Crystal  Symmetry  Method  Result
hexagonal Li2Ba2SbBi  P-6m2  DFT-PBEsol  cell volume per atom 31.4 Å^3/atom
CsRbAuAs  Ama2  DFT (r2SCAN)  volumetric mass density 5.788 g cm⁻³; average nearest-neighbor distance 3.064 Å; lattice parameter a 6.689 Å; b-axis lattice constant 7.783 Å; c 10.81 Å; average nearest-neighbor distance around As (CN = 2) 2.502 Å